First-principles data

compound & space group & method & lowest optical phonon frequency at Γ (imaginary shown as negative) [cm-1] \\
\hline
Mg$_{2}$PtZn & P4/mmm & HSE06 & 76.43 \\